[PBEsol] Al2 Ga1 In3 N6 [C2]: longitudinal speed of sound in a polycrystal = 6.712 km/s, transverse speed of sound in a polycrystal = 3.622 km/s, elastic Debye temperature = 513.1 K
[PBEsol] Co1 Fe5 [P1̄] (remark: doubtful: it relaxed to a cell whose proportions differ from the given one's by over 8%): longitudinal speed of sound in a polycrystal = 6.269 km/s, transverse speed of sound in a polycrystal = 3.420 km/s, elastic Debye temperature = 510.7 K
[PBEsol] ordered LaSe₀.₂₅S₀.₇₅ [Pm3̄m]: longitudinal speed of sound in a polycrystal = 4.870 km/s, transverse speed of sound in a polycrystal = 2.646 km/s, elastic Debye temperature = 299.9 K
[PBEsol] ordered Mg₀.₂₅Hg₀.₂₅Zn₀.₅Se₀.₇₅S₀.₂₅ [Cm]: longitudinal speed of sound in a polycrystal = 3.947 km/s, transverse speed of sound in a polycrystal = 1.923 km/s, elastic Debye temperature = 223.1 K
[PBEsol] Co4PtNi [Pmm2]: longitudinal speed of sound in a polycrystal = 5.705 km/s, transverse speed of sound in a polycrystal = 3.038 km/s, elastic Debye temperature = 450.2 K
[PBEsol] Ga4 Mo1 V1 Zr1 [I4̄m2]: longitudinal speed of sound in a polycrystal = 5.902 km/s, transverse speed of sound in a polycrystal = 3.374 km/s, elastic Debye temperature = 448.6 K
[PBEsol] Hf2Co4Ga3 [C2/m]: longitudinal speed of sound in a polycrystal = 4.877 km/s, transverse speed of sound in a polycrystal = 2.532 km/s, elastic Debye temperature = 353.4 K
[r2SCAN] ordered In₀.₂₅Al₀.₇₅P₀.₅Sb₀.₂₅As₀.₂₅ [Cm]: longitudinal speed of sound in a polycrystal = 5.668 km/s, transverse speed of sound in a polycrystal = 3.214 km/s, elastic Debye temperature = 367.1 K